Calculated properties

ZrSnTe4 [P-3m1, no. 164], substitutional bismuth impurity at the tellurium site (Bi_Te) (next to 3 Zr), Bi doping level: 25% by PBE+D3(BJ) → electronic DOS in a window of about ±0.4 eV centered on the Fermi energy 0.598 states/eV per atom
YCuAsP [P4/nmm, no. 129] by r2SCAN meta-GGA → electronic DOS in a window of about ±0.4 eV centered on the Fermi energy 0.183 states/eV per atom
CoNiSi4 [R-3m, no. 166], substitutional platinum impurity at the nickel site (Pt_Ni), 1/4 substitution by optB88-vdW → electronic DOS in a window of about ±0.4 eV centered on the Fermi energy 0.204 states/eV per atom
Cu2Al3 [P-3m1, no. 164], substitutional gold impurity at the copper site (Au_Cu), 1/12 substitution by WC → electronic DOS in a window of about ±0.4 eV centered on the Fermi energy 0.269 states/eV per atom
LaAu2 [Imma] by LDA (VWN) → electronic DOS in a window of about ±0.4 eV centered on the Fermi energy 0.738 states/eV per atom
LiYCu4 [F-43m, no. 216] by DFT (PBEsol) → electronic DOS in a window of about ±0.4 eV centered on the Fermi energy 0.510 states/eV per atom
CaSn2CuO4 [P4mm] by DFT-LDA (remark: doubtful) → electronic DOS in a window of about ±0.4 eV centered on the Fermi energy 0.246 states/eV per atom
InGaSe2 [P4/mmm, no. 123] by DFT (PBEsol) → electronic DOS in a window of about ±0.4 eV centered on the Fermi energy 0.381 states/eV per atom
face-centered cubic Co, substitutional zinc (Zn_Co), 1/27 substitution by r2SCAN meta-GGA → electronic DOS in a window of about ±0.4 eV centered on the Fermi energy 0.736 states/eV per atom, spin polarization ratio near the Fermi energy -63.30 %, total magnetic moment per cell 46.76 μB, largest local magnetic moment (spin contribution) 1.877 μB
Rh [Fm-3m, no. 225], substitutional copper (Cu_Rh), 1/27 substitution by DFT (PBEsol) → electronic DOS in a window of about ±0.4 eV centered on the Fermi energy 1.391 states/eV per atom
Ga3Al3N5As [Cm, no. 8], substitutional zinc impurity at the gallium site (Zn_Ga) (site 3 of 3), Zn doping level: 16.7% by r2SCAN meta-GGA (remark: doubtful) → electronic DOS in a window of about ±0.4 eV centered on the Fermi energy 0.022 states/eV per atom
face-centered cubic Ir, neutral iridium interstitial (Ir_i), 27 atoms/cell by DFT (PBE) → electronic DOS in a window of about ±0.4 eV centered on the Fermi energy 0.910 states/eV per atom
AgTa2Sb3 [P-4m2, no. 115], substitutional magnesium impurity at the silver site (Mg_Ag), 1/4 substitution by DFT (PBEsol) → electronic DOS in a window of about ±0.4 eV centered on the Fermi energy 0.481 states/eV per atom
HfMoSi [Pnma, no. 62], substitutional aluminum impurity at the silicon site (Al_Si), Al doping level: 25% by DFT (PBEsol) → electronic DOS in a window of about ±0.4 eV centered on the Fermi energy 0.361 states/eV per atom
MoN [P6_3/mmc, no. 194] by DFT (PBE) → electronic DOS in a window of about ±0.4 eV centered on the Fermi energy 0.418 states/eV per atom
CaCu5 [P6/mmm], neutral Ca vacancy, 36-atom cell by DFT-LDA → electronic DOS in a window of about ±0.4 eV centered on the Fermi energy 0.368 states/eV per atom
fluorite-type PtGa2 [Fm-3m, no. 225], neutral platinum interstitial (Pt_i), 24 atoms/cell by TPSS → electronic DOS in a window of about ±0.4 eV centered on the Fermi energy 0.388 states/eV per atom
1T'-MoTe2 by LDA (VWN) → electronic DOS in a window of about ±0.4 eV centered on the Fermi energy 0.372 states/eV per atom
ZrCuSiP [P4/nmm] by DFT-LDA → electronic DOS in a window of about ±0.4 eV centered on the Fermi energy 0.185 states/eV per atom
Au [Im-3m, no. 229], substitutional indium (In_Au), 1/32 substitution by DFT (PBEsol) (remark: doubtful) → electronic DOS in a window of about ±0.4 eV centered on the Fermi energy 0.284 states/eV per atom
Li7Sn2 [Cmmm, no. 65], substitutional cadmium impurity at the tin site (Cd_Sn) (next to 14 Li), 1/8 substitution by DFT (PBE) → electronic DOS in a window of about ±0.4 eV centered on the Fermi energy 0.238 states/eV per atom
WMo7N8 [P-6m2, no. 187] by r2SCAN meta-GGA → electronic DOS in a window of about ±0.4 eV centered on the Fermi energy 0.371 states/eV per atom
C15 Mg2La [Fd-3m, no. 227] by revTPSS → electronic DOS in a window of about ±0.4 eV centered on the Fermi energy 1.030 states/eV per atom
TaMoS2Se2 [P-6m2, no. 187], neutral selenium vacancy defect (Vac_Se), 24 atoms/cell by PBE+D3(BJ) (remark: doubtful) → electronic DOS in a window of about ±0.4 eV centered on the Fermi energy 0.333 states/eV per atom